[MEAM (force field)] CoPd in R-3m, 2 + 2 superlattice: average volume per atom = 13.0 A^3/atom